DFT results

1. InGaZnO4 with an amorphous structure, O atom (bonded to 2 Ga and 1 Zn; 2.74 Å from the defect) at an O vacancy holding two H (charge 0; as two H on metals; the missing O was bonded to 1 In, 1 Ga and 1 Zn; nearest metals Ga at 1.8 Å, Zn at 2.2 Å, In at 2.3 Å, Zn at 2.8 Å and Ga at 3.6 Å): HSE06 on r2SCAN geometries (remark: such values missed their lab check; a learned potential made the glass; includes a lasting rearrangement of the glass) quadrupole coupling C_Q of ¹⁷O 4.95 MHz
2. amorphous oxide with a metal composition of In:Ga:Zn = 5:1:3, O atom (bonded to 2 In and 2 Zn at 1.92 to 2.34 Å), defect-free, quenched sample 1: r²SCAN (remark: such values missed their lab check; a learned potential made the glass) quadrupole coupling C_Q of ¹⁷O -3.30 MHz, field-gradient asymmetry η 0.58
3. amorphous oxide with a metal composition of In:Ga:Zn = 2:2:1, O atom (bonded to 4 In; 2.94 Å from the defect) at interstitial H (charge +1; as a hydroxyl; nearest metals In at 2.6 Å, Ga at 2.6 Å, In at 2.7 Å, Ga at 2.7 Å and Ga at 3.0 Å): HSE06 on r2SCAN geometries (remark: such values missed their lab check; a learned potential made the glass) quadrupole coupling C_Q of ¹⁷O 3.29 MHz
4. amorphous oxide with a metal composition of In:Ga:Zn = 3:1:1, O atom (bonded to 2 In, 1 Ga and 1 Zn; 2.49 Å from the defect) at an O vacancy holding two H (charge 0; as two H on metals; the missing O was bonded to 3 In and 1 Ga; nearest metals Ga at 1.8 Å, In at 2.3 Å, In at 2.7 Å, In at 2.7 Å and In at 3.4 Å): r²SCAN (remark: such values missed their lab check; a learned potential made the glass; the sign means little, as η is near 1) quadrupole coupling C_Q of ¹⁷O -1.70 MHz, field-gradient asymmetry η 0.99